Relaxed structures from a DFT study of these cases:
- C on O's site with added H near the interface of amorphous Al2O3 on amorphous In3GaZn2O8
- C on O's site near the interface of amorphous Al2O3 on amorphous In3GaZn2O8

They can include metastable forms and reference structures, such as a clean host or a free molecule. Learned potentials proposed many of the starting structures, and made any amorphous part.

A periodic cell (Al52CGa10HIn30O157Zn20, charge +2, net moment 1 μB), relaxed in r2SCAN:
271
Lattice="11 0 0 0 11 0 0 0 26.1985" pbc="T T T"
O 0.328 10.077 0.214
O 7.537 9.48 0.266
In 8.226 3.521 0.428
O 5.518 7.154 0.597
In 2.553 3.735 0.656
Zn 6.927 0.248 0.813
Zn 3.594 0.345 0.792
O 9.238 5.183 0.987
Ga 5.72 5.273 1.044
In 3.452 7.446 1.108
In 9.397 9.114 1.097
O 5.981 3.2 1.158
O 1.308 7.738 1.165
O 3.849 5.206 1.431
In 0.1 6.025 1.427
Zn 0.041 2.421 1.632
O 9.175 2.239 1.734
O 3.274 9.665 1.733
O 3.287 2.033 1.944
Zn 1.34 9.73 1.955
O 1.044 3.966 2.286
O 5.839 0.115 2.435
O 9.456 7.486 2.41
O 0.854 0.8 2.587
O 8.863 10.527 2.599
O 6.54 5.625 2.738
Zn 8.472 5.724 2.694
In 5.335 2.126 2.796
O 3.961 7.242 3.166
Zn 4.118 5.16 3.425
Ga 10.329 0.109 3.538
Ga 2.33 1.536 3.505
In 4.311 9.45 3.55
Zn 8.877 2.725 3.56
O 0.579 6.499 3.633
O 0.235 9.437 3.621
O 7.171 1.959 3.948
O 9.45 4.509 4.005
Ga 10.213 7.731 4.117
In 7.272 10.702 4.143
O 4.693 3.496 4.24
O 6.181 8.918 4.188
O 3.498 0.323 4.291
In 0.645 4.414 4.326
Zn 2.335 7.099 4.282
In 6.423 6.88 4.528
O 10.079 1.518 4.668
O 2.643 5.266 4.837
O 1.761 2.54 4.965
O 8.556 7.121 5.013
O 2.997 8.68 5.218
Zn 1.244 9.486 5.287
In 6.317 2.829 5.641
O 8.835 10.189 5.609
O 6.858 4.942 5.651
O 10.884 8.105 5.913
O 6.276 0.474 5.955
In 8.95 5.004 6.038
Zn 4.247 0.458 6.054
In 3.144 3.846 6.178
O 0.088 4.746 6.343
O 5.227 6.942 6.265
In 9.225 1.044 6.529
Zn 1.195 1.536 6.617
O 4.492 2.326 6.645
O 8.188 2.929 6.773
In 8.885 8.405 6.811
O 1.351 10.606 6.802
Zn 0.396 6.506 7.022
In 3.892 8.203 7.111
Zn 5.885 5.458 7.264
O 9.38 6.437 7.645
O 4.291 10.271 7.677
O 2.109 2.827 7.844
O 1.81 7.649 7.843
O 10.706 1.57 7.884
In 6.429 10.733 7.932
O 4.172 4.701 8.022
O 7.186 8.751 7.987
Ga 0.962 9.374 8.077
O 8.292 0.585 8.391
In 4.018 2.553 8.712
In 7.712 2.784 8.845
O 10.222 9.224 8.759
O 6.841 4.815 8.888
O 5.878 1.645 8.954
In 0.395 3.012 9.181
Zn 8.645 5.605 9.218
O 4.387 7.9 9.247
O 9.456 3.85 9.735
O 1.92 9.556 9.68
Zn 2.324 7.443 9.792
In 3.983 10.072 9.849
In 4.825 5.324 9.935
In 6.59 8.171 9.888
In 9.393 0.172 10.07
O 6.056 10.223 10.232
Ga 10.114 8.114 10.288
O 3.125 1.144 10.394
O 8.511 7.193 10.396
O 1.779 3.772 10.565
O 0.518 6.999 10.613
O 0.022 1.382 10.746
O 4.671 3.384 10.679
Zn 1.487 0.034 10.775
O 7.982 1.71 10.832
Zn 6.043 1.346 10.898
O 6.027 6.509 11.137
O 3.146 6.209 11.169
Ga 3.119 2.764 11.398
O 9.741 9.56 11.454
In 1.23 5.416 11.806
In 8.992 3.174 11.861
O 3.777 9.457 11.943
Zn 7.845 6.589 12.193
In 4.517 7.42 12.302
O 10.75 4.038 12.466
O 5.231 1.204 12.647
Ga 0.434 1.453 12.666
O 7.896 4.723 12.715
O 6.256 8.527 12.725
O 1.064 10.697 12.663
Zn 5.482 10.297 12.789
O 2.733 3.326 13.168
O 9.765 1.666 13.322
Ga 9.989 9.115 13.25
O 8.755 7.705 13.525
In 2.372 9.332 13.492
C 1.845 2.35 13.757
O 0.571 8.327 13.818
O 0.973 5.611 14.013
O 3.397 7.482 13.991
O 5.509 3.885 14.111
Ga 5.811 2.013 14.174
Al 10.902 4.227 14.195
H 2.469 1.599 14.257
Al 7.274 4.261 14.279
O 7.569 2.51 14.527
Zn 3.739 4.397 14.51
In 7.143 8.568 14.594
O 1.051 2.955 14.745
O 6.35 10.528 14.65
O 9.555 10.055 14.834
Al 0.699 7.032 14.982
In 9.082 1.173 15.237
O 9.539 4.469 15.255
O 7.24 5.679 15.397
O 2.959 9.45 15.534
Al 3.615 7.646 15.818
O 5.192 1.592 15.924
O 4.021 5.781 15.923
O 10.178 7.243 15.903
O 5.599 7.712 15.936
Al 8.928 5.98 16.02
O 1.905 6.912 16.221
Al 6.125 0.101 16.289
O 3.012 3.535 16.328
Al 9.792 8.987 16.273
Al 5.73 5.9 16.45
Al 1.942 10.395 16.546
O 10.414 2.111 16.648
Al 1.237 2.634 16.617
O 8.084 8.535 16.594
O 2.042 1.084 16.688
Al 2.346 5.224 16.735
O 7.802 0.433 16.79
Al 4.537 2.869 17.004
O 0.664 4.364 17.009
O 0.327 9.703 16.97
O 5.713 4.2 17.241
Al 9.774 3.66 17.296
O 5.47 9.869 17.367
Al 6.55 8.323 17.483
O 8.853 5.218 17.613
O 8.047 2.904 17.79
O 3.79 7.806 17.832
O 6.587 6.47 17.971
Al 7.25 4.448 18.138
O 2.643 10.273 18.222
Al 7.893 1.258 18.354
Al 4.144 9.404 18.417
O 4.173 2.01 18.474
O 2.528 5.34 18.475
O 1.425 2.575 18.657
Al 2.535 1.131 18.79
Al 0.758 9.63 18.759
Al 2.682 7.004 18.97
O 10.224 3.532 19.127
Al 1.068 4.412 19.093
O 6.449 0.636 19.174
O 1.297 8.035 19.194
O 6.798 8.607 19.241
O 10.105 9.139 19.318
O 9.319 0.907 19.354
O 0.01 5.803 19.445
O 0.821 0.261 19.513
Al 10.862 1.882 19.496
Al 7.171 6.863 19.704
O 7.464 4.76 19.875
Al 9.397 5.072 19.929
Al 10.609 7.468 19.944
Al 5.059 1.568 20.01
O 8.879 6.848 20.038
O 4.507 9.389 20.173
Al 6.349 10.028 20.339
Al 9.42 10.403 20.305
O 3.318 0.908 20.445
O 3.408 6.825 20.559
O 1.813 4.32 20.87
O 5.899 6.425 20.868
O 5.894 2.859 20.979
O 7.929 10.271 21.116
O 0.441 1.952 21.216
Al 6.106 4.666 21.328
O 5.532 0.393 21.403
Al 4.801 7.779 21.354
Al 0.938 0.247 21.505
O 2.025 9.848 21.523
Al 3.753 10.489 21.535
O 9.807 4.665 21.61
Al 2.908 5.517 21.628
O 0.09 7.476 21.649
O 10.387 10.468 21.746
O 6.147 8.812 21.972
Al 1.337 3.133 22.095
O 4.329 4.602 22.188
Al 6.489 1.699 22.335
Al 1.655 8.192 22.4
Al 0.061 5.789 22.529
O 3.584 8.344 22.596
O 8.151 2.311 22.695
Al 7.508 9.605 22.702
O 7.151 4.88 22.827
O 1.847 6.331 22.778
O 2.735 2.465 23.005
Al 8.792 4.13 22.976
O 0.591 4.079 23.332
O 3.94 10.951 23.321
O 1.007 0.486 23.414
Al 10.399 10.017 23.441
Al 4.117 3.443 23.519
O 8.939 8.919 23.484
O 6.97 0.107 23.58
O 5.556 2.422 23.693
O 9.757 5.899 23.762
Al 2.629 0.925 23.906
O 0.714 8.853 23.867
O 4.965 6.468 24.009
Al 6.503 5.779 24.234
Al 4.095 7.926 24.225
Al 8.551 1.565 24.281
Al 9.192 7.39 24.434
Al 5.368 10.819 24.378
O 9.815 0.346 24.569
O 9.313 3.374 24.605
O 5.338 9.111 24.833
O 7.498 7.13 24.853
Al 0.04 3.866 24.979
O 3.972 3.402 25.302
O 2.763 8.033 25.348
Al 0.504 0.618 25.379
O 2.318 0.639 25.574
Al 5.659 2.609 25.594
O 6.537 4.608 25.565
Al 0.977 8.418 25.632
O 7.438 1.798 25.659
O 5.155 0.788 25.849
O 10.225 7.78 25.799
Al 6.503 8.226 25.847
O 0.423 2.343 25.868
O 1.003 4.96 25.975

A periodic cell (Al52CGa10HIn30O157Zn20, charge +3), relaxed in r2SCAN:
271
Lattice="11 0 0 0 11 0 0 0 26.1985" pbc="T T T"
O 0.328 10.073 0.227
O 7.533 9.472 0.282
In 8.238 3.507 0.429
O 5.528 7.148 0.625
In 2.554 3.734 0.66
Zn 6.911 0.236 0.815
Zn 3.591 0.342 0.798
O 9.241 5.17 1.006
Ga 5.726 5.265 1.053
In 3.46 7.44 1.115
In 9.396 9.114 1.102
O 5.983 3.196 1.172
O 1.316 7.734 1.181
O 3.853 5.2 1.444
In 0.097 6.029 1.426
Zn 0.048 2.426 1.632
O 9.184 2.229 1.746
O 3.277 9.662 1.745
O 3.294 2.031 1.957
Zn 1.343 9.726 1.957
O 1.052 3.964 2.301
O 9.458 7.484 2.421
O 5.837 0.107 2.455
O 0.859 0.802 2.592
O 8.864 10.52 2.615
Zn 8.472 5.721 2.701
In 5.338 2.122 2.803
O 6.541 5.615 2.759
O 3.974 7.239 3.179
Zn 4.116 5.151 3.43
Ga 10.335 0.116 3.529
Ga 2.331 1.537 3.51
Zn 8.883 2.727 3.562
O 0.237 9.44 3.628
In 4.319 9.454 3.551
O 0.582 6.503 3.653
O 7.178 1.957 3.954
O 9.454 4.507 4.019
Ga 10.216 7.738 4.122
In 7.276 10.701 4.146
O 6.179 8.921 4.22
O 3.487 0.317 4.306
O 4.691 3.489 4.257
In 0.648 4.418 4.333
Zn 2.342 7.098 4.279
In 6.417 6.88 4.526
O 10.085 1.513 4.677
O 2.649 5.268 4.853
O 1.762 2.539 4.974
O 8.555 7.121 5.02
O 3.003 8.676 5.227
Zn 1.256 9.49 5.279
In 6.325 2.827 5.643
O 8.822 10.187 5.625
O 6.861 4.938 5.66
O 10.881 8.12 5.926
O 6.276 0.48 5.96
In 8.952 5.011 6.04
Zn 4.25 0.464 6.056
In 3.154 3.833 6.172
O 5.245 6.948 6.281
O 0.09 4.747 6.355
In 9.23 1.043 6.528
Zn 1.193 1.534 6.619
O 4.504 2.328 6.662
O 8.194 2.926 6.778
In 8.876 8.402 6.808
O 1.359 10.609 6.796
Zn 0.4 6.514 7.011
In 3.902 8.207 7.108
Zn 5.888 5.451 7.267
O 9.383 6.445 7.649
O 4.294 10.276 7.679
O 2.115 2.82 7.841
O 1.817 7.655 7.839
O 10.708 1.548 7.907
In 6.431 10.733 7.928
O 4.175 4.71 8.029
O 7.192 8.752 8.003
Ga 0.971 9.377 8.066
O 8.294 0.573 8.378
In 4.027 2.564 8.722
In 7.718 2.779 8.843
O 10.236 9.245 8.764
O 6.849 4.811 8.889
O 5.888 1.649 8.962
In 0.412 3.009 9.183
Zn 8.651 5.604 9.217
O 4.392 7.913 9.242
O 9.468 3.845 9.708
O 1.929 9.566 9.67
Zn 2.331 7.456 9.784
In 3.99 10.076 9.847
In 4.832 5.33 9.936
In 6.599 8.187 9.905
In 9.45 0.177 10.017
O 6.059 10.232 10.209
Ga 10.12 8.121 10.285
O 3.146 1.153 10.391
O 8.517 7.202 10.385
O 1.814 3.781 10.54
O 0.52 6.998 10.587
O 0.052 1.382 10.73
O 4.679 3.398 10.675
Zn 1.518 0.035 10.788
O 8.015 1.688 10.801
Zn 6.079 1.309 10.899
O 6.025 6.527 11.119
O 3.153 6.226 11.155
Ga 3.14 2.77 11.404
O 9.75 9.58 11.432
In 8.997 3.157 11.842
In 1.245 5.418 11.782
O 3.774 9.477 11.939
Zn 7.859 6.57 12.177
In 4.519 7.436 12.297
O 10.779 4.007 12.396
O 5.252 1.226 12.641
O 7.857 4.698 12.624
Ga 0.447 1.473 12.657
O 6.251 8.549 12.697
O 1.082 10.719 12.661
Zn 5.46 10.315 12.835
O 2.75 3.354 13.161
Ga 9.972 9.129 13.236
O 9.774 1.668 13.302
O 8.741 7.718 13.491
In 2.366 9.339 13.493
C 1.852 2.38 13.747
O 0.56 8.335 13.779
O 0.939 5.629 13.954
O 3.395 7.491 13.979
O 5.566 3.932 14.112
Al 10.876 4.239 14.128
Ga 5.819 2.072 14.161
H 2.47 1.636 14.263
Al 7.397 4.286 14.274
O 7.587 2.507 14.503
Zn 3.785 4.406 14.512
In 7.12 8.537 14.586
O 1.038 2.989 14.716
O 6.341 10.501 14.651
O 9.558 10.061 14.821
Al 0.683 7.039 14.945
O 9.403 4.545 14.998
In 9.068 1.166 15.219
O 7.218 5.743 15.353
O 2.937 9.45 15.53
Al 3.601 7.647 15.818
O 5.186 1.603 15.897
O 4.01 5.787 15.923
O 10.166 7.249 15.87
O 5.578 7.724 15.938
Al 8.919 5.983 15.959
O 1.885 6.904 16.186
Al 6.111 0.105 16.276
O 2.996 3.54 16.318
Al 9.781 8.989 16.263
Al 5.728 5.905 16.429
Al 1.921 10.402 16.54
O 10.377 2.142 16.611
Al 1.209 2.647 16.588
O 8.073 8.547 16.581
O 2.001 1.092 16.655
Al 2.316 5.223 16.722
O 7.786 0.444 16.784
Al 4.528 2.873 16.992
O 0.616 4.364 16.976
O 0.31 9.703 16.972
O 5.717 4.199 17.217
Al 9.756 3.615 17.401
O 5.459 9.877 17.365
O 8.846 5.175 17.522
Al 6.544 8.33 17.479
O 8.037 2.893 17.846
O 3.765 7.814 17.824
O 6.593 6.464 17.959
Al 7.243 4.456 18.128
O 2.633 10.291 18.211
Al 7.882 1.236 18.366
Al 4.131 9.412 18.413
O 4.167 2.011 18.463
O 2.497 5.341 18.461
O 1.404 2.575 18.654
Al 2.527 1.138 18.795
Al 0.746 9.629 18.76
Al 2.672 7.002 18.968
Al 1.068 4.408 19.123
O 6.439 0.622 19.183
O 10.217 3.522 19.179
O 1.288 8.033 19.195
O 6.788 8.603 19.238
O 10.1 9.134 19.329
O 9.32 0.895 19.358
O 0.82 0.255 19.53
Al 10.864 1.866 19.532
O 10.993 5.79 19.46
Al 7.167 6.86 19.699
O 7.473 4.772 19.867
Al 5.056 1.57 20.007
Al 9.388 5.074 19.985
O 8.875 6.848 20.047
Al 10.608 7.465 19.954
O 4.498 9.39 20.172
Al 6.343 10.024 20.342
Al 9.417 10.394 20.318
O 3.32 0.916 20.442
O 3.403 6.816 20.553
O 1.818 4.311 20.879
O 5.895 6.424 20.868
O 5.894 2.863 20.977
O 7.924 10.264 21.123
O 0.447 1.943 21.24
Al 6.099 4.668 21.337
Al 4.792 7.781 21.344
O 5.527 0.396 21.41
Al 0.936 0.236 21.53
O 2.033 9.847 21.541
Al 3.756 10.501 21.536
O 9.804 4.659 21.648
Al 2.91 5.517 21.636
O 0.092 7.466 21.659
O 10.384 10.459 21.762
O 6.136 8.812 21.973
Al 1.348 3.126 22.112
O 4.33 4.603 22.199
Al 6.48 1.703 22.335
Al 1.658 8.185 22.412
Al 0.066 5.784 22.558
O 3.583 8.316 22.603
O 8.145 2.3 22.704
Al 7.503 9.594 22.707
O 7.149 4.875 22.835
O 1.849 6.323 22.79
O 2.745 2.458 23.017
Al 8.781 4.105 22.995
O 0.604 4.074 23.346
O 3.942 10.941 23.329
O 1.009 0.482 23.432
Al 4.12 3.445 23.532
O 8.931 8.903 23.495
Al 10.39 9.999 23.454
O 6.977 0.099 23.595
O 5.558 2.421 23.703
O 9.774 5.89 23.8
Al 2.635 0.917 23.918
O 0.712 8.844 23.879
O 4.96 6.445 24.054
Al 6.506 5.768 24.249
Al 4.096 7.91 24.233
Al 8.53 1.529 24.285
Al 5.369 10.806 24.386
Al 9.194 7.38 24.453
O 9.811 0.329 24.58
O 9.311 3.359 24.616
O 5.341 9.098 24.84
O 7.501 7.117 24.871
Al 0.037 3.864 24.985
O 3.976 3.397 25.316
Al 0.503 0.614 25.381
O 2.767 8.031 25.361
O 2.318 0.635 25.587
Al 5.662 2.603 25.604
O 6.548 4.596 25.58
Al 0.981 8.414 25.642
O 7.435 1.786 25.674
O 10.228 7.775 25.819
O 5.156 0.778 25.859
O 0.426 2.341 25.875
Al 6.503 8.215 25.858
O 1.002 4.955 25.989

A periodic cell (Al52CGa10HIn30O157Zn20, charge -1), relaxed in r2SCAN:
271
Lattice="11 0 0 0 11 0 0 0 26.1985" pbc="T T T"
O 7.546 9.483 0.235
O 0.336 10.076 0.199
In 8.234 3.524 0.396
In 2.552 3.736 0.65
O 5.539 7.17 0.616
Zn 3.604 0.336 0.771
Zn 6.954 0.252 0.81
O 9.225 5.188 0.99
Ga 5.727 5.277 1.044
O 5.968 3.19 1.145
In 3.459 7.455 1.092
O 1.309 7.737 1.144
In 9.399 9.111 1.081
O 3.851 5.217 1.408
In 0.092 6.024 1.413
Zn 0.043 2.38 1.635
O 9.17 2.233 1.693
O 3.274 9.671 1.729
O 3.29 2.025 1.911
Zn 1.337 9.728 1.959
O 1.034 3.949 2.254
O 5.862 0.108 2.413
O 9.447 7.486 2.394
O 0.864 0.767 2.585
O 8.864 10.519 2.57
O 6.535 5.636 2.739
Zn 8.47 5.714 2.715
In 5.329 2.114 2.795
O 3.932 7.259 3.145
Zn 4.138 5.193 3.42
Ga 2.348 1.521 3.482
Zn 8.868 2.717 3.525
Ga 10.319 0.058 3.562
O 0.571 6.486 3.581
O 0.255 9.416 3.63
In 4.288 9.44 3.564
O 7.158 1.964 3.924
O 9.447 4.493 3.997
Ga 10.204 7.714 4.106
O 4.726 3.531 4.2
O 6.162 8.917 4.206
In 7.276 10.698 4.151
O 3.596 0.372 4.259
In 0.658 4.407 4.303
Zn 2.304 7.107 4.271
O 10.042 1.513 4.601
In 6.446 6.875 4.571
O 2.655 5.275 4.801
O 1.785 2.56 4.89
O 8.557 7.122 4.998
O 2.936 8.703 5.191
Zn 1.179 9.472 5.397
O 8.909 10.163 5.529
In 6.331 2.86 5.635
O 6.888 4.975 5.665
O 10.864 8.064 5.877
Zn 4.357 0.465 6.046
O 6.411 0.499 5.996
In 8.982 4.964 6.067
In 3.169 3.896 6.189
O 5.123 6.839 6.2
O 0.12 4.845 6.274
In 9.189 1.034 6.488
Zn 1.21 1.6 6.569
O 4.52 2.346 6.593
O 8.146 2.938 6.749
In 8.924 8.401 6.839
O 1.152 10.657 6.867
Zn 0.404 6.548 7.073
In 3.892 8.186 7.081
Zn 5.901 5.457 7.312
O 10.62 2.039 7.505
O 4.386 10.193 7.515
O 2.122 2.902 7.733
O 9.389 6.406 7.657
O 1.788 7.748 7.842
O 7.186 8.696 7.92
O 4.2 4.696 8.038
In 6.464 10.726 8.015
Ga 0.949 9.484 8.245
O 8.393 0.526 8.393
In 3.997 2.495 8.685
O 10.179 9.134 8.773
O 5.979 1.694 8.923
In 7.81 2.768 8.856
O 6.859 4.816 8.901
In 0.412 2.984 9.144
O 4.432 7.93 9.156
Zn 8.676 5.571 9.264
O 3.182 0.864 9.595
O 9.466 3.83 9.747
Zn 2.189 7.498 9.809
In 6.552 8.066 9.829
In 3.973 10 9.82
O 1.812 9.532 9.872
In 4.721 5.217 10.023
In 9.323 0.102 10.198
O 6.099 10.107 10.175
O 10.983 1.257 10.333
Ga 10.102 8.058 10.334
O 1.791 3.842 10.426
O 8.467 7.172 10.412
O 0.44 6.879 10.614
O 4.562 3.233 10.681
Zn 1.655 0.378 10.797
Zn 5.959 1.685 10.906
O 7.987 1.688 10.877
O 3.145 6.368 11.019
O 5.968 6.44 11.147
O 9.796 9.498 11.528
Ga 2.935 2.903 11.644
In 9.214 2.979 11.912
In 1.357 5.396 11.892
O 3.809 9.467 11.981
Zn 7.806 6.418 12.178
In 4.466 7.423 12.326
C 2.337 1.236 12.412
O 10.812 4.047 12.5
O 5.493 1.154 12.663
O 7.959 4.56 12.692
O 6.274 8.454 12.73
Zn 5.607 10.26 12.692
O 2.978 4.34 12.814
H 3.205 0.897 12.985
O 10.018 1.421 13.308
Ga 9.924 8.949 13.306
O 8.729 7.531 13.538
Ga 0.868 1.435 13.588
In 2.432 9.551 13.588
O 0.63 8.371 13.703
O 3.352 7.576 14.011
O 0.888 5.667 14.091
Ga 5.94 1.976 14.211
Al 10.947 4.221 14.233
O 5.656 3.825 14.271
Al 7.465 4.194 14.338
Zn 3.84 4.468 14.417
O 7.727 2.413 14.522
In 7.161 8.517 14.606
O 1.175 10.907 14.639
O 6.356 10.454 14.672
O 0.904 2.873 14.787
O 9.376 9.897 14.833
Al 0.764 7.126 14.964
In 9.201 1.067 15.223
O 9.487 4.451 15.24
O 7.272 5.679 15.403
O 3.068 9.434 15.709
Al 3.627 7.68 15.836
O 5.256 1.559 15.941
O 4.038 5.801 15.906
O 10.221 7.269 15.889
Al 8.958 6.012 16.014
O 5.619 7.699 15.951
Al 6.16 0.056 16.292
O 3.018 3.547 16.279
O 1.921 6.933 16.253
Al 9.761 8.965 16.332
Al 1.795 10.533 16.268
Al 5.743 5.88 16.418
Al 1.229 2.645 16.53
Al 2.372 5.223 16.689
O 8.085 8.424 16.658
O 7.847 0.386 16.797
O 10.399 2.053 16.753
O 2.081 1.149 16.881
Al 4.544 2.873 16.945
O 0.662 4.345 17.047
O 0.269 9.731 16.971
O 5.712 4.202 17.238
Al 9.763 3.64 17.301
O 5.499 9.863 17.41
Al 6.519 8.287 17.504
O 8.874 5.229 17.616
O 8.024 2.922 17.784
O 3.851 7.781 17.871
O 6.58 6.433 17.991
Al 7.244 4.48 18.124
O 2.577 10.278 18.245
Al 7.912 1.268 18.324
Al 4.075 9.433 18.345
O 2.545 5.331 18.448
O 4.201 2.057 18.452
Al 2.541 1.159 18.707
Al 0.821 9.65 18.694
O 1.429 2.603 18.789
Al 2.69 6.994 18.941
O 10.189 3.536 19.14
Al 1.081 4.407 19.051
O 6.464 0.655 19.163
O 1.312 8.034 19.185
O 6.806 8.582 19.259
O 10.129 9.13 19.294
O 9.301 0.932 19.373
O 0.03 5.801 19.447
Al 10.864 1.896 19.498
O 0.758 0.245 19.56
Al 7.188 6.85 19.705
O 7.463 4.772 19.881
Al 9.415 5.073 19.907
Al 10.636 7.477 19.917
Al 5.062 1.595 19.965
O 8.898 6.845 20.044
O 4.511 9.411 20.142
Al 6.357 10.049 20.28
Al 9.453 10.404 20.266
O 3.329 0.936 20.406
O 3.408 6.826 20.546
O 1.811 4.351 20.891
O 5.906 6.442 20.885
O 5.886 2.881 20.97
O 7.944 10.256 21.073
O 0.407 1.95 21.256
Al 6.113 4.683 21.314
Al 4.796 7.817 21.294
O 5.545 0.415 21.381
Al 0.921 0.239 21.457
O 2.049 9.87 21.546
Al 3.766 10.534 21.476
O 9.81 4.669 21.605
Al 2.914 5.535 21.631
O 0.112 7.475 21.633
O 10.38 10.451 21.745
O 6.131 8.832 21.982
Al 1.341 3.135 22.076
O 4.332 4.615 22.203
Al 6.48 1.723 22.299
Al 1.669 8.192 22.386
Al 0.075 5.786 22.506
O 3.588 8.302 22.585
O 8.144 2.316 22.681
Al 7.523 9.609 22.656
O 7.154 4.88 22.828
O 1.852 6.335 22.794
O 2.733 2.447 22.997
Al 8.798 4.125 22.96
O 0.602 4.073 23.328
O 3.954 10.944 23.291
O 0.989 0.46 23.432
Al 10.412 10.021 23.433
Al 4.111 3.435 23.508
O 8.941 8.921 23.47
O 6.998 0.11 23.568
O 5.557 2.42 23.682
O 9.773 5.906 23.751
Al 2.625 0.894 23.878
O 0.715 8.84 23.859
O 4.957 6.442 24.089
Al 6.508 5.773 24.235
Al 4.1 7.915 24.21
Al 8.517 1.526 24.253
Al 5.381 10.81 24.346
Al 9.2 7.396 24.412
O 9.802 0.339 24.569
O 9.315 3.372 24.591
O 7.506 7.128 24.84
O 5.34 9.107 24.82
Al 0.044 3.856 24.965
O 3.972 3.397 25.293
O 2.773 8.051 25.34
Al 0.509 0.616 25.355
O 2.33 0.631 25.555
O 7.431 1.796 25.644
Al 5.652 2.592 25.589
O 6.556 4.614 25.572
Al 0.98 8.42 25.62
O 5.16 0.773 25.822
O 10.224 7.782 25.787
Al 6.507 8.225 25.831
O 0.432 2.337 25.861
O 0.998 4.96 25.962
